Simulation summary

r2SCAN+rVV10 run on C16H13N3S2 (space group P21) finished: calculated smallest valence-to-conduction band separation at the same k-point = 3.24 eV
HSE06 run on HgGaSCl (space group P3m1) finished: calculated smallest valence-to-conduction band separation at the same k-point = 2.24 eV, calculated SOC-corrected band gap = 1.36 eV, calculated smallest same-k valence-to-conduction gap with SOC = 2.21 eV
HSE06 run on KAu(SO4)2 (space group C2/c) finished: calculated smallest valence-to-conduction band separation at the same k-point = 3.22 eV, calculated SOC-corrected band gap = 3.24 eV, calculated smallest same-k valence-to-conduction gap with SOC = 3.30 eV
HSE06 run on AcMo3(BO3)4 (space group R32) finished: calculated smallest valence-to-conduction band separation at the same k-point = 4.03 eV
HSE06 run on Ag2ZnAuCl6 (space group P1) finished: calculated smallest valence-to-conduction band separation at the same k-point = 1.74 eV, calculated SOC-corrected band gap = 1.67 eV
r2SCAN run on K6P6O18·3H2O (space group P21/m) finished: calculated smallest valence-to-conduction band separation at the same k-point = 5.93 eV
HSE06 run on LaTiO2N (space group P21) finished: calculated smallest valence-to-conduction band separation at the same k-point = 2.50 eV, calculated SOC-corrected band gap = 2.50 eV
HSE06 run on K2PbSnSb2 (space group P3m1) finished: calculated smallest valence-to-conduction band separation at the same k-point = 0.79 eV, calculated SOC-corrected band gap = 0.00 eV
HSE06 run on CeTe4Br6 (space group C2/m) finished: calculated smallest valence-to-conduction band separation at the same k-point = 1.24 eV, calculated SOC-corrected band gap = 1.26 eV, calculated smallest same-k valence-to-conduction gap with SOC = 1.30 eV
HSE06 run on Li2GeS3 (space group Cmc21) finished: calculated smallest valence-to-conduction band separation at the same k-point = 3.76 eV, calculated SOC-corrected band gap = 3.50 eV
r2SCAN+rVV10 run on KCu2TaSe4 (space group Ama2) finished: calculated smallest valence-to-conduction band separation at the same k-point = 1.86 eV, calculated SOC-corrected band gap = 1.82 eV
r2SCAN+U run on Na3Co3MnO8 (space group R-3m) finished: calculated smallest valence-to-conduction band separation at the same k-point = 2.50 eV
HSE06 run on C20H32Cl9In3P4 (space group P1) finished: calculated smallest valence-to-conduction band separation at the same k-point = 4.37 eV, calculated SOC-corrected band gap = 4.26 eV
r2SCAN run on Ti2O(AsO4)2·H2O (space group C2) finished: calculated smallest valence-to-conduction band separation at the same k-point = 3.75 eV
r2SCAN+rVV10 run on HgAu2Te2 (space group C2/m) finished: calculated smallest valence-to-conduction band separation at the same k-point = 0.60 eV, calculated SOC-corrected band gap = 0.11 eV
HSE06 run on K2Cu2HgBr6 (space group C2/m) finished: calculated smallest valence-to-conduction band separation at the same k-point = 1.26 eV, calculated SOC-corrected band gap = 1.25 eV, calculated smallest same-k valence-to-conduction gap with SOC = 1.25 eV